First-principles data

Compound & Symmetry & Method & Remark & Formation energy [eV per atom] \\
\hline
Y2PdNiAl4 & Amm2 & OFR2 & doubtful: it includes the strain energy of another functional's geometry & -0.74 \\